Computed values

RaBa3Ce4As8 in R-3m by r2SCAN+rVV10 → formation energy -1.5 eV per atom
NbO₆TiV in C2/m, no. 12 by HSE06 hybrid DFT → calculated band-gap energy 2.6 eV
BrCdCl in R3m, no. 160 by HSE06+D3 → net spin moment 0.0 μB per atom
Rb₂SiSnTe₄ in P2₁/c, no. 14 by r2SCAN+rVV10 → bulk modulus B_0 16 GPa
CaSbZr(001) surface in P4/nmm, no. 129 by r2SCAN meta-GGA → surface formation energy 0.5 J/m^2
Na₂O₆TaW in R-3, no. 148 by r2SCAN meta-GGA → theoretical density 7.20 g/cm³, decomposition energy ΔE_d (compound minus competing phases) 22 meV/atom, atomization energy per atom 6.09 eV per atom, DOS at the Fermi level 0.17 per eV per atom
Co₃Mn₅O₉ in P2₁, no. 4 by r2SCAN+U → largest atomic magnetic moment 4.01 Bohr magnetons, magnetization 0.35 T, E(lowest non-FM order) − E(FM) -95 meV per magnetic atom
CsKS in F-43m, no. 216 by r2SCAN+rVV10 → bulk modulus B_0 22 GPa
F₃N(11-23) surface in P-3, no. 147 by r2SCAN+rVV10 → surface formation energy 0.1 J/m^2
CoRu₃Sb₉Te₃ in R3, no. 146 by r2SCAN meta-GGA → shear modulus 65 GPa, Young's modulus (Y) 159 GPa
IrRh₈Ru₂V in Pmm2, no. 25 by r2SCAN meta-GGA → formation energy -0.1 eV per atom
Ga₄N₄OZn in Imm2, no. 44, temperature: 300 by Boltzmann equation in r2SCAN → isotropic average of the lattice thermal conductivity at 300 K at the r2SCAN level 37.2 W/m·K, r2SCAN BTE phonon thermal conductivity κ_ph in the direction of poorest heat conduction at 300 K 21.65 W/m·K, ratio of largest to smallest principal lattice thermal conductivity at 300 K from the phonon Boltzmann equation at the r²SCAN level 2.15, average relative linewidth ⟨Γ/ω⟩ at 300 K from the r2SCAN phonon Boltzmann equation 0.67 %, Wigner coherence term as a fraction of the total lattice thermal conductivity at 300 K (r2SCAN, Boltzmann transport) 0.41 %
Cs₂NiTe₂ in Pbam, no. 55 by r2SCAN+rVV10 → decomposition energy ΔE_d (compound minus competing phases) 32 meV/atom
In₄O₆Sr in Cmcm, no. 63 by r2SCAN meta-GGA → width of the transparency window above the lowest plasmon 0.00 eV, width of the hyperbolic energy window 0.56 eV, CIELAB chroma 38, CIE L* 47, CIELAB a* 20, yellowness (b*) 32
F₆SnTi(11-3) surface in C2, no. 5 by GGA-PBEsol → surface formation energy 0.1 J/m^2
O₅Pd₂Sr₃ in Immm, no. 71 by HSE06 hybrid DFT → HSE06 minimum same-k energy spacing from the lowest conduction band to the next near the conduction band minimum (up to 5 eV) 0.65 eV, HSE06 limited electron DOS mass 0.74 mₑ